Simulation summary

Q: What does PBEsol give for Heusler Co2MnSn (shear strain of +3.38% between the [110] and [001] directions)?
A: The lowest optical phonon at the zone centre (negative if imaginary) is 200.1 cm⁻¹.

Task: estimate the SevenNet-l3i5 (machine-learned potential) result for InGa3AlAs5 (R3m).
Answer: lowest optical phonon at the zone centre (negative if imaginary) 38.11 cm⁻¹

Q: What does PET-OMat-S (machine-learned potential) give for ordered Ga0.25Al0.75P0.25As0.75 (Cm)?
A: The lowest optical phonon at the zone centre (negative if imaginary) is 65.85 cm⁻¹.

In experiments on CsPbI3 (phase not stated), the refractive index is 2.46 (at 435 nm).
Task: estimate the PBEsol result for cesium lead iodide (CsPbI3) (Cmcm).
Answer: lowest optical phonon at the zone centre (negative if imaginary) 22.43 cm⁻¹, mean electronic relative permittivity 5.271 and long-wavelength refractive index (mean over directions) 2.296